First-principles data

Compound; Symmetry; Case; Theory; Remark; Result
amorphous ternary oxide containing indium and gallium in a mole ratio of 2 to 1; -; "In atom (neighbours O at 2.08, 2.19, 2.22, 2.23, 2.25 and 2.61 Å; nearest metal Ga at 3.09 Å; 3.42 Å from the defect) at an O vacancy with one H 2.7 Å away (charge 0; as H on metal; the missing O was bonded to 2 In and 2 Ga; the metals nearest to the vacant site are In at 1.9 Å, Ga at 2.1 Å, In at 2.2 Å, Ga at 2.5 Å and Ga at 3.6 Å)"; HSE06 on r2SCAN geometries; "not checked against measurements; a learned potential made the glass; this method's Ga and In couplings were 30 to 70% too small in two measured radicals; the isotropic part lacks core polarization; this form is never the stable one in HSE06"; "isotropic ¹¹⁵In hyperfine coupling 54.9 MHz; principal ¹¹⁵In hyperfine value (smallest in size) 53.0 MHz; principal ¹¹⁵In hyperfine value (middle in size) 53.2 MHz; principal ¹¹⁵In hyperfine value (largest in size) 58.6 MHz"
α-cristobalite SiO2(101) with 4.9 single silanols per nm²; -; band of the O-H stretch of weakly hydrogen-bonded OH bonded to Al and Si (one mode per cell) at the reacting site before the step Al-O-H* + Hf(NMe2)4 → Al-O-Hf(NMe2)3* + HNMe2 (earlier: AlMe3 monomer binds at O-H and loses Me as CH4, then H2O replaces the grafted group's Me with OH, releasing CH4 (twice)), 1.6 nm² cell; r2SCAN+rVV10; not checked against measurements; infrared intensity (per cell, field normal to the surface) 3.4 km/mol
gas-phase dissociative ionization e⁻ + Ni(OH)(hfac) → Ni(OH)⁺ + hfac + 2 e⁻; -; hfac: hexafluoroacetylacetonato; B2GP-PLYP-D3(BJ)//ωB97X-D3(BJ); not checked against measurements; thermochemical threshold energy at 0 K 13.01 eV
non-crystalline In–Ga–Zn oxide with [In]:[Ga]:[Zn] = 10:1:1; -; "O atom (bonded to 3 In and 1 Ga; 3.62 Å from the defect) at an O vacancy with one H 3.3 Å away (charge -1; as H on metal; the missing O was bonded to 2 Ga and 1 Zn; the metals nearest to the vacant site are Ga at 1.6 Å, In at 2.0 Å, Ga at 2.2 Å, Zn at 3.3 Å and In at 3.7 Å)"; HSE06 on r2SCAN geometries; "such values missed their lab check; a learned potential made the glass; it may ionize in a larger cell; metals trap two of the electrons, and in HSE06 such forms are almost never as stable as charge +1; includes a lasting rearrangement of the glass"; quadrupole coupling C_Q of ¹⁷O 1.99 MHz
β-Si3N4(0001) slab with 6.0 Cl atoms and 6.0 NH groups per nm²; -; recoil ejection of SiCl from the surface, SiCl recoiling as a unit along the outward normal, bound to the surface by 3 Si–N bonds, its Si initially 1.80 Å below the uppermost atom, 1.50 nm² supercell at 0 K; DFT (r2SCAN); on a coarse k-mesh that may miss the band edges; computed band gap of the slab (before the kick) 4.94 eV
amorphous ternary oxide containing indium and gallium in a mole ratio of 3 to 1; -; "In atom (bonded to 6 O; 3.91 Å from the defect) at an O vacancy holding two H (charge 0; as two H on metals; the missing O was bonded to 3 In and 1 Ga; nearest metals In at 2.1 Å, Ga at 2.2 Å, In at 2.3 Å, In at 2.4 Å and In at 3.3 Å)"; DFT (r2SCAN); "such values missed their lab check, which had only other elements; a learned potential made the glass"; "quadrupole coupling C_Q of ¹¹⁵In -161 MHz; field-gradient asymmetry η 0.82"
OsAl; Pm-3m; Br trapped at a vacancy of Os, Br next to 8 Al and 6 Os; DFT (r2SCAN); -; "vibrational energy ħω of Br in the fixed host (lowest of three modes) 13 meV; vibrational energy ħω of Br in the fixed host (middle of three modes) 13 meV; vibrational energy ħω of Br in the fixed host (highest of three modes) 13 meV"
zircon-type O4SiZr; -; platinum interstitial (Pt_{i}), in the most stable geometry along its diffusion pathway; DFT (r2SCAN); "a rival form or path lies close; not checked against measurements"; "lowest principal value of the elastic dipole (positive if it expands the crystal) (charge 0) 11.4 eV; middle principal value of the elastic dipole (positive if it expands the crystal) (charge 0) 16.6 eV; highest principal value of the elastic dipole (positive if it expands the crystal) (charge 0) 21.4 eV"